Simulation summary

formula & space group & system & method & result \\
\hline
AsBr4Li & C2/m & - & PBE+D3(BJ) & crystal density 4.238 g cm⁻³; average nearest-neighbor distance ⟨d_NN⟩ 2.658 Å; a-axis lattice constant 12.63 Å; unit-cell edge length b 3.798 Å; lattice parameter c 6.635 Å; β (conventional cell) 98.62 ° \\
Ga2AlSb3 & Imm2 & +3% uniaxial strain along [100] & DFT (PBE) & stress along the uniaxial loading direction (positive for tension) 2.011 GPa \\